CCSD(T)//ωB97X-D3(BJ) run on gas-phase ion-pair formation e⁻ + ZrCp → Zr⁺ + Cp⁻ + e⁻ (remark: not checked against measurements; a ground state's spin is unsure; an atom's spin-orbit lowering may be too small) finished: 0 K thermochemical limit for the reaction = 8.84 eV
CCSD(T)//ωB97X-D3(BJ) run on gas-phase ion-pair formation e⁻ + GaMe2(NHMe) → GaMe(NHMe)⁺ + CH3⁻ + e⁻ (remark: not checked against measurements) finished: 0 K thermochemical limit for the reaction = 9.46 eV
r2SCAN-D4//ωB97X-D3(BJ) run on dissociative ionization of gaseous GaH₂F into GaH₂ + F⁺ + 2 e⁻ by electron impact (remark: not checked against measurements) finished: 0 K thermochemical limit for the reaction = 23.15 eV
PBE0-D3(BJ)//ωB97X-D3(BJ) run on gas-phase dissociative electron attachment e⁻ + GaH2(NEtMe) → GaH2⁻ + NEtMe (remark: not checked against measurements) finished: 0 K thermochemical limit for the reaction = 2.14 eV
PBE0-D3(BJ)//ωB97X-D3(BJ) run on the gas-phase dissociative ionization e⁻ + CoHF2 → CoHF⁺ + F + 2 e⁻ (remark: not checked against measurements) finished: 0 K thermochemical limit for the reaction = 14.02 eV
B2GP-PLYP-D3(BJ)//ωB97X-D3(BJ) run on gas-phase dissociative ionization e⁻ + Ir(iPr-amd)(CO) → Ir(CO)⁺ + iPr-amd + 2 e⁻, iPr-amd: N,N'-diisopropylacetamidinato (remark: not checked against measurements) finished: 0 K thermochemical limit for the reaction = 12.72 eV
B2GP-PLYP-D3(BJ)//ωB97X-D3(BJ) run on OH⁻ formation from gaseous Cu(OH)₂ by electron-induced ion-pair dissociation, leaving Cu(OH)⁺ (remark: not checked against measurements) finished: 0 K thermochemical limit for the reaction = 9.99 eV
CCSD(T)//ωB97X-D3(BJ) run on the gas-phase dissociative electron attachment e⁻ + TaH → Ta + H⁻ (remark: not checked against measurements; a ground state's spin is unsure; an atom's spin-orbit lowering may be too small) finished: 0 K thermochemical limit for the reaction = 1.63 eV
ωB97M-V//ωB97X-D3(BJ) run on gas-phase dissociative ionization e⁻ + LaCp → La⁺ + Cp + 2 e⁻ (remark: not checked against measurements; a ground state's spin is unsure; spin-contaminated; an atom's spin-orbit lowering may be too small) finished: 0 K thermochemical limit for the reaction = 9.58 eV
ωB97M-V//ωB97X-D3(BJ) run on dissociative ionization of gaseous PtOBr into PtBr + O⁺ + 2 e⁻ by electron impact (remark: not checked against measurements; a ground state's spin is unsure; spin-contaminated) finished: 0 K thermochemical limit for the reaction = 17.31 eV
ωB97M-V//ωB97X-D3(BJ) run on gas-phase dissociative ionization e⁻ + 4-NCC6H4NH2 → C7H5N2⁺ (SMILES N#Cc1ccc([NH])cc1) + H + 2 e⁻, parent molecule: 4-aminobenzonitrile finished: 0 K thermochemical limit for the reaction = 12.53 eV
ωB97M-V//ωB97X-D3(BJ) run on the gas-phase dissociative electron attachment e⁻ + IrFCl → IrF + Cl⁻ (remark: not checked against measurements; includes a large, rough spin-orbit shift) finished: 0 K thermochemical limit for the reaction = 0.47 eV
B2GP-PLYP-D3(BJ)//ωB97X-D3(BJ) run on dissociative ionization of gaseous CF₃CO into CF₃C + O⁺ + 2 e⁻ by electron impact, parent molecule: trifluoroacetyl radical (remark: not checked against measurements) finished: 0 K thermochemical limit for the reaction = 21.69 eV
r2SCAN-D4//ωB97X-D3(BJ) run on GaCl₂(NH₃)⁺ + Cl + 2e⁻ channel in electron ionization of gaseous GaCl₃(NH₃) (remark: not checked against measurements) finished: 0 K thermochemical limit for the reaction = 11.17 eV
PBE0-D3(BJ)//ωB97X-D3(BJ) run on the gas-phase dissociative electron attachment e⁻ + RuO2F2 → RuOF2 + O⁻ (remark: not checked against measurements) finished: 0 K thermochemical limit for the reaction = 2.12 eV
PBE0-D3(BJ)//ωB97X-D3(BJ) run on BCl(NH₂)⁺ + Cl + 2e⁻ channel in electron ionization of gaseous BCl₂(NH₂) (remark: not checked against measurements) finished: 0 K thermochemical limit for the reaction = 12.03 eV
B2GP-PLYP-D3(BJ)//ωB97X-D3(BJ) run on gas-phase ion-pair formation e⁻ + GeCl3(NHMe) → GeCl2(NHMe)⁺ + Cl⁻ + e⁻ (remark: not checked against measurements) finished: 0 K thermochemical limit for the reaction = 7.73 eV
PBE0-D3(BJ)//ωB97X-D3(BJ) run on gas-phase dissociative ionization e⁻ + SiMe(OEt)3 → SiMe(OEt)2⁺ + OEt + 2 e⁻ (remark: not checked against measurements; a structure keeps a stray imaginary mode) finished: 0 K thermochemical limit for the reaction = 10.72 eV
ωB97M-V//ωB97X-D3(BJ) run on electron-attachment-induced cleavage of vapor-phase MnF₃ into neutral MnF₂ and the atomic fluorine anion (remark: not checked against measurements) finished: 0 K thermochemical limit for the reaction = -0.19 eV
r2SCAN-D4//ωB97X-D3(BJ) run on gas-phase dissociative electron attachment e⁻ + MeCpH → C5H5 (SMILES [C]1=CC=CC1) + CH3⁻, parent molecule: 1-methylcyclopentadiene (remark: not checked against measurements) finished: 0 K thermochemical limit for the reaction = 4.39 eV
PBE0-D3(BJ)//ωB97X-D3(BJ) run on gas-phase dissociative ionization e⁻ + Ta(NtBu)F2 → Ta(NtBu)F⁺ + F + 2 e⁻ (remark: not checked against measurements) finished: 0 K thermochemical limit for the reaction = 13.54 eV
ωB97M-V//ωB97X-D3(BJ) run on SiH₂⁻ formation by electron attachment to gas-phase Si(O)H₂ with loss of a neutral oxygen atom (remark: not checked against measurements) finished: 0 K thermochemical limit for the reaction = 5.21 eV
ωB97M-V//ωB97X-D3(BJ) run on gas-phase dissociative ionization e⁻ + BMe(NEtMe) → B(NEtMe)⁺ + CH3 + 2 e⁻ (remark: not checked against measurements) finished: 0 K thermochemical limit for the reaction = 10.93 eV
r2SCAN-D4//ωB97X-D3(BJ) run on gas-phase dissociative ionization e⁻ + GaH2(NEt2) → GaH(NEt2) + H⁺ + 2 e⁻ (remark: not checked against measurements) finished: 0 K thermochemical limit for the reaction = 16.95 eV